{"compound": "InPbSb", "space_group": "P63mc", "system": "(0001) plane strained biaxially by +3%", "method": "DFT (PBEsol)", "average volume per atom [Å³ per atom]": 31.2}
{"compound": "CdAuP", "space_group": "P63/mmc", "method": "DFT (r2SCAN)", "enthalpy of formation [eV per atom]": 0.10}
{"compound": "C3H8ClNO4", "space_group": "P21/c", "system": "under 3 GPa", "method": "rVV10", "remark": "doubtful: two programs disagree under rVV10", "reciprocal of the direction-averaged inverse hole effective mass [m_e]": 4.467}
{"compound": "Zr2WAl2", "space_group": "P4/mbm", "method": "DFT (r2SCAN)", "calculated VBM–CBM gap [eV]": 0.00}
{"compound": "Ti5WCo4", "space_group": "P4/mmm", "method": "rSCAN", "calculated VBM–CBM gap [eV]": 0.00}
{"compound": "SnZnSeTe", "space_group": "R3m", "method": "rVV10", "enthalpy of formation [eV per atom]": -0.33}
{"compound": "CH7N7O4", "space_group": "Pc", "system": "(001) plane strained biaxially by -3%", "method": "rVV10", "average electron effective mass [m_e]": 5.12}
{"compound": "Mo7Al", "space_group": "Fm-3m", "method": "DFT (PBEsol)", "remark": "doubtful", "near-Fermi-level density of states (DOS, window half-width ≈ 0.2 eV) [states/eV per atom]": 1.026}